Simulation summary

1. Sr3Ge2O7 (space group I4/mmm), temperature: 600: Boltzmann equation in PET-MAD, on a structure that the potential relaxed and DFT didn't mean LTC at 600 K (phonon Boltzmann equation, machine-learned force field) 3.97 W/(m K), BTE-calculated κ$_{latt}$ in the direction of easiest heat flow at 600 K (ML interatomic potential) 4.56 W/(m K), κ$_{L}$ along the lowest-κ direction at 600 K (MLIP, BTE) 2.79 W/(m K), κ$_{L}$ anisotropy (max/min) at 600 K from the phonon BTE with an ML potential 1.64, isotropic average of κ$_{l}$ at 600 K in the absence of isotopic disorder (MLFF-based Boltzmann transport calculation) 3.98 W/(m K), mean ratio of phonon linewidth to phonon frequency at 600 K from the Boltzmann equation with MLIP force constants 5.64 %
2. orthorhombic VPO$_{4}$ (space group Cmcm, No. 63), temperature: 600: Boltzmann equation in PET-OMat, on a structure that the potential relaxed and DFT didn't (remark: without scattering by spins) mean LTC at 600 K (phonon Boltzmann equation, machine-learned force field) 7.63 W/(m K), BTE-calculated κ$_{latt}$ in the direction of easiest heat flow at 600 K (ML interatomic potential) 8.84 W/(m K), κ$_{L}$ along the lowest-κ direction at 600 K (MLIP, BTE) 6.97 W/(m K), κ$_{L}$ anisotropy (max/min) at 600 K from the phonon BTE with an ML potential 1.27, isotropic average of κ$_{l}$ at 600 K in the absence of isotopic disorder (MLFF-based Boltzmann transport calculation) 7.63 W/(m K), lattice thermal conductivity κ$_{a}$ at 600 K (Boltzmann transport, ML potential) 8.84 W/(m K)